Simulation summary

crystal, symmetry, case, method, result
ZrSe₂, #187, "2D form, 1-layer slab", HSE06+D3, energy of cleavage 0.54 J/m2
In₅GaAs₅Sb, #8, "point defect V_As⁰ (site 5 of 5), 36-site supercell", r2SCAN meta-GGA, average outward relaxation of the first-neighbor shell around the defect -0.193 Å; maximum change in position of a host atom 0.623 Å
Cs₂TeOF₄, #63, "point defect Se_Te, 1/4 substitution", r2SCAN meta-GGA, lattice parameter a 6.633 Å; b-axis lattice constant 14.46 Å; c 7.221 Å; mean nearest-neighbor distance d_NN of the dopant site 1.611 Å; ΔV_atom/V_atom -1.144 %
RuIr₅(110) surface, #123, film thickness 7.6 Å, PBEsol+DMFT, largest lasting magnetic moment of any d shell in the paramagnetic regime 0.260 μB; instantaneous d-shell moment (maximum over sites) 1.635 μB; mass enhancement factor 1.042
Y2AsSb, P63/mmc, "(11-20) surface, 8.3 Å film", r2SCAN meta-GGA, ionization potential (IP) 4.04 eV
Ge₄Sn₃Si₃C₆, #8, -, GGA-PBEsol, DOS near E_F (about ±0.4 eV) 0.157 states/eV per atom; ΔH_mix relative to Ge₂Si₃C₃ (Pm) and Ge₂Sn₃C₃ (Pm) 31.02 meV/atom
RhNi, #141, -, GGA-PBEsol, lattice parameter a 3.603 Å; c 7.392 Å; density 11.19 g cm⁻³; average nearest-neighbor distance ⟨d_NN⟩ 2.547 Å; minimum nearest-neighbour distance 2.547 Å
CdGa₄Bi₄S(010) surface, #160, film thickness 8.9 Å, r2SCAN meta-GGA, average nearest-neighbor distance ⟨d_NN⟩ 2.625 Å; geometric slab thickness excluding atomic radii 7.452 Å; minimum nearest-neighbour distance 2.245 Å